{"compound": "LiMnScCl₆", "space_group": "P3̄1c", "method": "r2SCAN+U", "shortest Sc–Cl distance [Å]": 2.49, "shortest Li–Cl distance [Å]": 2.54, "shortest Mn–Cl distance [Å]": 2.57}